Calculated properties

Formula & System & Method & Remark & Ti 2p3/2 binding energy shift relative to the substrate peak [eV] \\
\hline
bare TiN(100) & surface Ti atom (bonded to 5 N, and to N of the adsorbate; 0.1 Å below the adsorbate-free surface's top heavy atom; one of 2 alike) beside intact adsorbed N2H4, coverage 0.86 per nm² & PBEsol ΔSCF on r²SCAN+rVV10 geometries & its lab check passed, but had no case like this; the hole is probably overscreened in this small cell & 0.10 \\
clean C54-TiSi$_{2}$(001) & surface Ti atom (bonded to 8 Si, and to I of the adsorbate; 0.1 Å above the adsorbate-free surface's top heavy atom; one of 2 alike) beside reacted SiH2I2 (split into SiH2 (on Si and Ti) and 2 × I (on Ti)), surface concentration Γ = 0.64 nm⁻² & PBEsol ΔSCF on r²SCAN+rVV10 geometries & its lab check passed, but had no case like this; the thin slab distorts; the surface is metastable, as it has a lower form; other products may be lower & 0.65 \\